barium copper oxide BaCu2O4 [P4/mnc] / HSE06+D3 / net moment: 0.0 μB per atom
cadmium aluminum tin antimonide CdAl2SnSb4 [I-4] / r2SCAN+rVV10 / net moment: 0.0 μB per atom
thallium scandium selenide TlScSe2 [P63/mmc] / r2SCAN+rVV10 / net moment: 0.0 μB per atom
hafnium tantalum antimonide HfTa2Sb [P42/mmc] / r2SCAN / net moment: 0.0 μB per atom
silver scandium vanadium oxide Ag3Sc2V3O12 [Ia-3d] / r2SCAN / net moment: 0.0 μB per atom
LiFeInWO6 [P1] / r2SCAN+U / net moment: 0.0 μB per atom
nickel platinum sulfide NiPtS2 [P42/m] / r2SCAN / net moment: 0.0 μB per atom
W2As4Te3Se [Pm] / r2SCAN+rVV10 / net moment: 0.0 μB per atom